TaAs2 (tantalum diarsenide) (I4/mmm), (110) facet, 9.6 Å slab by r2SCAN+SOC (remark: doubtful: it includes the strain energy of another functional's geometry) → γ_surf 0.62 J m-2
C40 VSi2 (P6222), (11-20) surface, 7.5 Å film by PBEsol → γ_surf 2.50 J m-2
TiIrO4 (titanium iridium oxide) (Pmn21), (010) facet, 9.1 Å slab by LDA (remark: doubtful: it includes the strain energy of another functional's geometry) → γ_surf 1.34 J m-2
ScAlGe (scandium aluminum germanide) (P4/nmm), (100) facet, 11.6 Å slab by LDA (remark: doubtful: it includes the strain energy of another functional's geometry) → γ_surf 1.40 J m-2